Formula	Symmetry	System	Functional	Interstitial sulfur binding energy [eV]	Effective volume of one added sulfur atom [Å³]	Δμ_tot of the cell upon incorporation of a single S atom [μ_B]
Hf3Cu4Si2 (hafnium copper silicide)	P-62m, hexagonal	interstitial S	r²SCAN	-0.72	20.2	0.00
LaMgGeSi	I4_1/amd, tetragonal	interstitial S	r²SCAN	2.19	17.8	0.00
Cd2TeSe	P-4m2, tetragonal	interstitial S	r2SCAN+rVV10	-0.88	24.2	0.00
Ti4Ge3Si	P2_1/m, monoclinic	interstitial S	r²SCAN	-2.36	19.0	0.00